ZrNbCN (P3m1, #156) by LDA -> density of states within about 0.4 eV of the Fermi level 0.294 states/eV per atom
La₂Pt₃AgSi₄ (P4̄m2, #115), germanium replacing silicon (site 1 of 3), doped with 12.5% germanium by vdW-DF-cx -> density of states within about 0.4 eV of the Fermi level 0.438 states/eV per atom
Hf₅TiCN₅ (Pm, #6) by r²SCAN -> density of states within about 0.4 eV of the Fermi level 0.302 states/eV per atom
RhPd₈ (I4/mmm, #139), neutral interstitial hydrogen, periodic cell with 27 atoms by r²SCAN -> density of states within about 0.4 eV of the Fermi level 1.651 states/eV per atom
Ta3NbP4 (Imm2) by r²SCAN -> density of states within about 0.4 eV of the Fermi level 0.197 states/eV per atom
CaZn (Cmcm), neutral Zn vacancy, 24-atom cell by LDA -> density of states within about 0.4 eV of the Fermi level 0.803 states/eV per atom
TaNb₄VC₃ (P3m1, #156), germanium replacing carbon (next to 3 Nb and 3 V), on 1 of 12 sublattice sites by r²SCAN -> density of states within about 0.4 eV of the Fermi level 0.529 states/eV per atom
FeCo₃Ni₃ (P6₃/m, #176), neutral iron-on-nickel antisite defect, periodic cell with 28 atoms by r²SCAN -> density of states within about 0.4 eV of the Fermi level 0.663 states/eV per atom, spin polarisation near the Fermi level -59.58 %, net spin moment of the cell 43.13 μB, largest spin moment on one atom 3.013 μB
Heusler TiCu₂Al, hafnium replacing copper, on 1 of 16 sublattice sites by HSE06 -> density of states within about 0.4 eV of the Fermi level 0.392 states/eV per atom
Ca2S (R-3m), neutral Ca vacancy (3-fold site), 24-atom cell by r²SCAN -> density of states within about 0.4 eV of the Fermi level 0.391 states/eV per atom
SrAu2Zn2 (I4/mmm), Cd substituting for Zn, 10% Cd by HSE06 -> density of states within about 0.4 eV of the Fermi level 0.358 states/eV per atom
AgInSeTe (R3m, #160) by r2SCAN+SOC -> density of states within about 0.4 eV of the Fermi level 0.237 states/eV per atom
Sc₃PTe (P2₁/m, #11) by r²SCAN -> density of states within about 0.4 eV of the Fermi level 0.746 states/eV per atom
ScNiZn₄ (Pmma, #51), tantalum replacing scandium, on 1 of 4 sublattice sites by r²SCAN -> density of states within about 0.4 eV of the Fermi level 0.429 states/eV per atom
MoPt2-type WPt₂, zinc replacing platinum, on 1 of 18 sublattice sites by vdW-DF3-opt2 -> density of states within about 0.4 eV of the Fermi level 0.518 states/eV per atom
Co₃GaAl₃ (R3̄m, #166), lead replacing gallium, on 1 of 4 sublattice sites by HSE06 -> density of states within about 0.4 eV of the Fermi level 0.277 states/eV per atom, spin polarisation near the Fermi level 19.13 %, net spin moment of the cell 6.458 μB, largest spin moment on one atom 0.836 μB
Mg₃Pt₃Al₂ (P6₃/mcm, #193), neutral magnesium-on-platinum antisite defect, periodic cell with 32 atoms by GGA-PBEsol -> density of states within about 0.4 eV of the Fermi level 0.328 states/eV per atom
Mg₆Ga₅Al (Immm, #71) by optB88-vdW -> density of states within about 0.4 eV of the Fermi level 0.347 states/eV per atom
Zr₂InN MAX phase by HSE06 -> density of states within about 0.4 eV of the Fermi level 0.324 states/eV per atom
IrCo3Ni4 (C2/m), neutral Co-on-Ir antisite, 32-atom cell by optPBE-vdW -> density of states within about 0.4 eV of the Fermi level 1.271 states/eV per atom, spin polarisation near the Fermi level -53.11 %, net spin moment of the cell 32.32 μB, largest spin moment on one atom 1.674 μB
WAs₂ (tungsten diarsenide) (C2/m, #12), manganese replacing tungsten, on 1 of 12 sublattice sites by r²SCAN -> density of states within about 0.4 eV of the Fermi level 0.388 states/eV per atom, spin polarisation near the Fermi level 1.80 %, net spin moment of the cell 3.557 μB, largest spin moment on one atom 3.564 μB
Ga₃AlN₃As (Pm, #6), mercury replacing gallium (site 4 of 6), on 1 of 12 sublattice sites by GGA-PBEsol -> density of states within about 0.4 eV of the Fermi level 0.050 states/eV per atom
permingeatite (Cu₃SbSe₄), molybdenum replacing copper (site 1 of 2), doped with 16.7% molybdenum by GGA-PBEsol -> density of states within about 0.4 eV of the Fermi level 0.348 states/eV per atom, spin polarisation near the Fermi level 8.47 %, net spin moment of the cell 0.640 μB, largest spin moment on one atom 0.401 μB
Mo₂CrIr₅ (Amm2, #38), neutral chromium-site vacancy, periodic cell with 32 atoms by GGA-PBEsol -> density of states within about 0.4 eV of the Fermi level 0.728 states/eV per atom
Mo3VSe7Te (Cm) by rVV10 -> density of states within about 0.4 eV of the Fermi level 0.475 states/eV per atom
4H-NbSe2 (P-6m2) by GFN1-xTB (tight binding) -> density of states within about 0.4 eV of the Fermi level 1.056 states/eV per atom
Hf₄MoC₃N₂ (R3̄m, #166), neutral carbon-site vacancy (next to 6 Hf), periodic cell with 30 atoms by HSE06 -> density of states within about 0.4 eV of the Fermi level 0.241 states/eV per atom
Ti₄AuZn (P4/mmm, #123), zirconium replacing titanium (next to 8 Ti and 4 Zn), on 1 of 16 sublattice sites by WC -> density of states within about 0.4 eV of the Fermi level 0.789 states/eV per atom
Sc6GeAs2Te3 (P-1) by GGA-PBEsol -> density of states within about 0.4 eV of the Fermi level 0.375 states/eV per atom
Y3O (P6322), neutral Y vacancy, 24-atom cell by HSE06 -> density of states within about 0.4 eV of the Fermi level 0.878 states/eV per atom
YAgAl₂ (C2/m, #12) by rev-vdW-DF2 -> density of states within about 0.4 eV of the Fermi level 0.521 states/eV per atom
LaInAl (Pnma) by GGA-PBEsol -> density of states within about 0.4 eV of the Fermi level 0.689 states/eV per atom, shear modulus (Hill average) 35.11 GPa, Young's modulus (Hill average) 89.00 GPa, Poisson's ratio (Hill average) 0.268